Calculated properties

Formula & Case & Theory & Bader charge of Ga (mean over 3 atoms 2.5 Å from the defect's centre) [e] & Bader charge of P (mean over 3 atoms 3.0 Å from the defect's centre) [e] & Bader charge of P (mean over 5 atoms 3.9 Å from the defect's centre) [e] & Bader charge of Ga (mean over 5 atoms 4.1 Å from the defect's centre) [e] & Bader charge of P (mean over 3 atoms 4.6 Å from the defect's centre) [e] \\
\hline
zinc-blende GaP & nitrogen incorporated on the phosphorus sublattice adjacent to zinc incorporated on the gallium sublattice (N$_\text{P}$–Zn$_\text{Ga}$), charge -1 & DFT-r2SCAN & 0.99 & -0.81 & -0.81 & 0.79 & -0.81 \\